DFT results

Calculations on SrY2Ga2O5S2 (I4/mmm, #139) with r²SCAN+rVV10 yield an E_form of -2.72 eV atom⁻¹.
Calculations on thallic phosphate (I41/amd, #141) with r²SCAN+rVV10 yield an E_form of -1.77 eV atom⁻¹.